Simulation summary

Ba2TiOF6 in #9 / r2SCAN+U+rVV10 (remark: or more) / largest principal value of the conduction-band effective mass tensor 50 m0 / maximum eigenvalue of the hole effective-mass tensor 50 m0
ScInTe3 in #36 / r2SCAN+rVV10 (remark: or more) / largest principal value of the conduction-band effective mass tensor 50 m0